Within HISS, V_As near the HfO2/InAs(001) interface (In-terminated InAs) (8.1 Å from interface 1 toward the InAs bulk, top cation-terminated (001) InAs/HfO2 boundary, bonds to 4 In) (remark: one site in one model; a metastable level in HSE06; the same calculation in HSE06 missed its lab check) is found to have a transition level above valence band of InAs (+3/+2) of 0.50 eV and a transition level above valence band of InAs (+2/+1) of 0.02 eV. an In dangling-bond defect (two In–As back bonds, one In–O) in the interfacial region of Al2O3 on In-terminated InAs(001) (InAs side of interface 2 with Al2O3 (lower InAs(001) face, cation-terminated), distance 0.5 Å) was studied in HISS (remark: one site in one model; one charge is only metastable; a charge may be bound only by the small cell; the same calculation in HSE06 failed its lab check on Si and SiC), where its transition level above valence band of InAs (0/-1) equals 1.55 eV.